Formula & Space group & Theory & Result \\
\hline
Na2NpF8 & I4/mmm & r²SCAN+U & per-atom electron population of the occupied Np(6d) states 1.3; band center ε_6d − E_VBM of occupied Np states -3.78 eV; per-atom electron population of the occupied Np(5f) states 3.2; band center ε_5f − E_VBM of occupied Np states -2.11 eV; per-atom electron population of the occupied F(2p) states 5.4; band center ε_2p − E_VBM of occupied F states -2.30 eV \\
NbPd9Al2 & P4/mmm & r2SCAN & per-atom electron population of the occupied Nb(4d) states 3.9; barycentre of the filled part of the Nb 4d band referenced to the Fermi energy -3.24 eV; per-atom electron population of the occupied Pd(4d) states 9.3; barycentre of the filled part of the Pd 4d band referenced to the Fermi energy -3.02 eV; per-atom electron population of the occupied Al(3p) states 1.9; barycentre of the filled part of the Al 3p band referenced to the Fermi energy -3.87 eV \\
ScMgPt6 & P4/mmm & r2SCAN & per-atom electron population of the occupied Sc(3d) states 1.9; barycentre of the filled part of the Sc 3d band referenced to the Fermi energy -3.03 eV; per-atom electron population of the occupied Pt(5d) states 9.0; barycentre of the filled part of the Pt 5d band referenced to the Fermi energy -3.34 eV \\
Zr2Mo3Cr & R-3m & r2SCAN & per-atom electron population of the occupied Zr(4d) states 2.9; barycentre of the filled part of the Zr 4d band referenced to the Fermi energy -1.67 eV; per-atom electron population of the occupied Mo(4d) states 5.3; barycentre of the filled part of the Mo 4d band referenced to the Fermi energy -2.19 eV; per-atom electron population of the occupied Cr(3d) states 5.0; barycentre of the filled part of the Cr 3d band referenced to the Fermi energy -1.81 eV \\
Rb2CoPu3O12 & P-1 & r²SCAN+U & per-atom electron population of the occupied Pu(5f) states 4.8; band center ε_5f − E_VBM of occupied Pu states -1.83 eV; per-atom electron population of the occupied O(2p) states 4.5; band center ε_2p − E_VBM of occupied O states -2.68 eV \\
Rb2TlBiF6 & P21/c & r2SCAN & per-atom electron population of the occupied Rb(4p) states 6.0; band center ε_4p − E_VBM of occupied Rb states -9.45 eV; per-atom electron population of the occupied Tl(6s) states 1.9; band center ε_6s − E_VBM of occupied Tl states -2.96 eV; per-atom electron population of the occupied Tl(6p) states 0.4; band center ε_6p − E_VBM of occupied Tl states -3.76 eV \\
TaMnRuIr & F-43m & r2SCAN & per-atom electron population of the occupied Ta(5d) states 3.8; barycentre of the filled part of the Ta 5d band referenced to the Fermi energy -3.66 eV; per-atom electron population of the occupied Mn(3d) states 5.5; barycentre of the filled part of the Mn 3d band referenced to the Fermi energy -3.04 eV; per-atom electron population of the occupied Ru(4d) states 7.4; barycentre of the filled part of the Ru 4d band referenced to the Fermi energy -2.88 eV \\
Y2Co2B2CN & P4mm & r2SCAN & per-atom electron population of the occupied Y(4d) states 1.8; barycentre of the filled part of the Y 4d band referenced to the Fermi energy -3.36 eV; per-atom electron population of the occupied Co(3d) states 7.8; barycentre of the filled part of the Co 3d band referenced to the Fermi energy -1.90 eV; per-atom electron population of the occupied B(2p) states 2.4; barycentre of the filled part of the B 2p band referenced to the Fermi energy -4.21 eV \\
Rb2CeAg2Se4 & C2/m & r²SCAN+rVV10 & per-atom electron population of the occupied Rb(4p) states 6.0; band center ε_4p − E_VBM of occupied Rb states -11.04 eV; per-atom electron population of the occupied Ag(4d) states 9.8; band center ε_4d − E_VBM of occupied Ag states -3.78 eV; per-atom electron population of the occupied Ce(5d) states 2.1; per-atom electron population of the occupied Ce(4f) states 1.1 \\
HfNb2Zn & P4/mmm & r2SCAN & per-atom electron population of the occupied Hf(5d) states 3.2; barycentre of the filled part of the Hf 5d band referenced to the Fermi energy -1.79 eV; per-atom electron population of the occupied Nb(4d) states 4.5; barycentre of the filled part of the Nb 4d band referenced to the Fermi energy -1.70 eV; per-atom electron population of the occupied Zn(3d) states 9.9; barycentre of the filled part of the Zn 3d band referenced to the Fermi energy -7.07 eV \\
La6AsP2S3 & C2/m & r²SCAN+rVV10 & per-atom electron population of the occupied La(5d) states 2.0; per-atom electron population of the occupied La(4f) states 0.2; barycentre of the filled part of the La 4f band referenced to the Fermi energy -2.44 eV; per-atom electron population of the occupied As(4s) states 1.4; barycentre of the filled part of the As 4s band referenced to the Fermi energy -10.48 eV; per-atom electron population of the occupied As(4p) states 3.7 \\
CaCo2Ge2 & I4/mmm & r2SCAN & per-atom electron population of the occupied Co(3d) states 8.0; barycentre of the filled part of the Co 3d band referenced to the Fermi energy -1.87 eV; per-atom electron population of the occupied Ge(4s) states 1.5; barycentre of the filled part of the Ge 4s band referenced to the Fermi energy -9.20 eV; per-atom electron population of the occupied Ge(4p) states 3.3; barycentre of the filled part of the Ge 4p band referenced to the Fermi energy -3.40 eV \\
ZrMo2Fe9 & R-3m & r2SCAN & per-atom electron population of the occupied Zr(4d) states 3.1; barycentre of the filled part of the Zr 4d band referenced to the Fermi energy -2.50 eV; per-atom electron population of the occupied Mo(4d) states 5.4; barycentre of the filled part of the Mo 4d band referenced to the Fermi energy -2.33 eV; per-atom electron population of the occupied Fe(3d) states 6.7; barycentre of the filled part of the Fe 3d band referenced to the Fermi energy -2.62 eV \\
CaAuIn3 & I4mm & r2SCAN & per-atom electron population of the occupied Au(5d) states 9.6; barycentre of the filled part of the Au 5d band referenced to the Fermi energy -4.99 eV; per-atom electron population of the occupied In(5s) states 1.2; barycentre of the filled part of the In 5s band referenced to the Fermi energy -5.64 eV; per-atom electron population of the occupied In(5p) states 2.3; barycentre of the filled part of the In 5p band referenced to the Fermi energy -3.06 eV \\
LaIn2S4 & Cmcm & r2SCAN & per-atom electron population of the occupied S(3p) states 4.6; barycentre of the filled part of the S 3p band referenced to the Fermi energy -4.02 eV \\
SrCaAu2 & P4/mmm & r2SCAN & per-atom electron population of the occupied Au(5d) states 9.9; barycentre of the filled part of the Au 5d band referenced to the Fermi energy -4.71 eV \\
Cu11Zn & P2/m & r2SCAN & per-atom electron population of the occupied Cu(3d) states 9.8; barycentre of the filled part of the Cu 3d band referenced to the Fermi energy -3.08 eV; per-atom electron population of the occupied Zn(3d) states 10; barycentre of the filled part of the Zn 3d band referenced to the Fermi energy -7.75 eV \\
BaMnO2Se & Cmcm & r2SCAN & per-atom electron population of the occupied Ba(5p) states 5.9; band center ε_5p − E_VBM of occupied Ba states -11.81 eV; per-atom electron population of the occupied Mn(3d) states 5.0; band center ε_3d − E_VBM of occupied Mn states -3.40 eV; per-atom electron population of the occupied O(2p) states 5.0; band center ε_2p − E_VBM of occupied O states -3.47 eV \\
YAgCr2O8 & I-4 & r2SCAN & per-atom electron population of the occupied Ag(4d) states 9.8; band center ε_4d − E_VBM of occupied Ag states -1.00 eV; per-atom electron population of the occupied Y(4d) states 1.0; band center ε_4d − E_VBM of occupied Y states -3.97 eV; per-atom electron population of the occupied Cr(3d) states 3.9; band center ε_3d − E_VBM of occupied Cr states -4.54 eV \\
Ca2Zn3GaAl4 & P-4m2 & r2SCAN & per-atom electron population of the occupied Zn(3d) states 9.9; barycentre of the filled part of the Zn 3d band referenced to the Fermi energy -7.60 eV; per-atom electron population of the occupied Ga(4s) states 1.1; barycentre of the filled part of the Ga 4s band referenced to the Fermi energy -6.84 eV; per-atom electron population of the occupied Ga(4p) states 2.7; barycentre of the filled part of the Ga 4p band referenced to the Fermi energy -3.36 eV \\
Ce(AsO4)Br & C2/m & r2SCAN & per-atom electron population of the occupied Ce(5d) states 1.4; band center ε_5d − E_VBM of occupied Ce states -3.99 eV; per-atom electron population of the occupied Ce(4f) states 0.9; band center ε_4f − E_VBM of occupied Ce states -2.12 eV; per-atom electron population of the occupied As(4s) states 0.5; band center ε_4s − E_VBM of occupied As states -9.15 eV \\
MgTi3O6 & R-3 & r²SCAN+U & per-atom electron population of the occupied Ti(3d) states 2.0; band center ε_3d − E_VBM of occupied Ti states -4.38 eV; per-atom electron population of the occupied O(2p) states 5.1; band center ε_2p − E_VBM of occupied O states -5.00 eV \\
Ag2Mg2AsO6 & C2/m & r2SCAN & per-atom electron population of the occupied Ag(4d) states 9.6; barycentre of the filled part of the Ag 4d band referenced to the Fermi energy -2.98 eV; per-atom electron population of the occupied As(4s) states 0.6; barycentre of the filled part of the As 4s band referenced to the Fermi energy -9.42 eV; per-atom electron population of the occupied As(4p) states 1.1; barycentre of the filled part of the As 4p band referenced to the Fermi energy -5.72 eV \\
SrBeTh2N4 & Cmcm & r2SCAN & per-atom electron population of the occupied Th(6d) states 1.8; band center ε_6d − E_VBM of occupied Th states -2.49 eV; per-atom electron population of the occupied Th(5f) states 0.7; band center ε_5f − E_VBM of occupied Th states -1.38 eV; per-atom electron population of the occupied N(2p) states 4.1; band center ε_2p − E_VBM of occupied N states -1.75 eV \\
LaMn3Rh4O12 & Im-3 & r²SCAN+U & per-atom electron population of the occupied La(5d) states 1.1; band center ε_5d − E_VBM of occupied La states -4.62 eV; per-atom electron population of the occupied La(4f) states 0.2; band center ε_4f − E_VBM of occupied La states -2.95 eV; per-atom electron population of the occupied Mn(3d) states 4.9; band center ε_3d − E_VBM of occupied Mn states -4.54 eV \\
Ni3PtO2(BO3)2 & C2/m & r²SCAN+U & per-atom electron population of the occupied O(2p) states 5.0; band center ε_2p − E_VBM of occupied O states -3.83 eV \\
Li2CoP4O12 & C2/c & r²SCAN+U & per-atom electron population of the occupied Co(3d) states 7.2; band center ε_3d − E_VBM of occupied Co states -2.08 eV; per-atom electron population of the occupied P(3p) states 1.1; band center ε_3p − E_VBM of occupied P states -6.37 eV; per-atom electron population of the occupied O(2p) states 5.0; band center ε_2p − E_VBM of occupied O states -3.81 eV \\
Na3Bi(AsO4)(BO3) & P2_1/m & r2SCAN & per-atom electron population of the occupied As(4s) states 0.5; band center ε_4s − E_VBM of occupied As states -8.59 eV; per-atom electron population of the occupied As(4p) states 1.2; band center ε_4p − E_VBM of occupied As states -5.01 eV; per-atom electron population of the occupied O(2p) states 5.0; band center ε_2p − E_VBM of occupied O states -2.60 eV \\
Ca3Ga2N4 & C2/m & r2SCAN & per-atom electron population of the occupied Ga(4s) states 0.8; band center ε_4s − E_VBM of occupied Ga states -7.41 eV; per-atom electron population of the occupied Ga(4p) states 1.0; band center ε_4p − E_VBM of occupied Ga states -3.06 eV; per-atom electron population of the occupied N(2p) states 4.5; band center ε_2p − E_VBM of occupied N states -2.00 eV \\
V6CoAl & Pm-3 & r2SCAN & per-atom electron population of the occupied V(3d) states 4.0; barycentre of the filled part of the V 3d band referenced to the Fermi energy -1.75 eV; per-atom electron population of the occupied Co(3d) states 7.8; barycentre of the filled part of the Co 3d band referenced to the Fermi energy -2.29 eV; per-atom electron population of the occupied Al(3p) states 2.6; barycentre of the filled part of the Al 3p band referenced to the Fermi energy -3.02 eV \\
HfZrSnN & P-6m2 & r2SCAN & per-atom electron population of the occupied Sn(5p) states 2.7; barycentre of the filled part of the Sn 5p band referenced to the Fermi energy -3.65 eV; per-atom electron population of the occupied N(2p) states 4.0; barycentre of the filled part of the N 2p band referenced to the Fermi energy -5.79 eV \\
NpO2(NO3)2·3H2O & P-1 & r²SCAN+rVV10 & per-atom electron population of the occupied H(1s) states 0.4; band center ε_1s − E_VBM of occupied H states -7.20 eV; per-atom electron population of the occupied O(2p) states 4.5; band center ε_2p − E_VBM of occupied O states -3.84 eV \\